Within r²SCAN+rVV10, the reaction GeH3SiH3(g) → GeH2SiH3* + H* (dissociative adsorption) at neighbouring atoms of two dimers in one row (bare Ge and bare Ge) on clean germanium (001) surface with a 2×1 reconstruction (lateral cell area of 2.56 nm²) is found to have a Ge-Ge bond length of the newly formed bond in the product of 2.43 angstrom and a H-Ge internuclear distance across the new bond in the optimized product structure of 1.55 angstrom.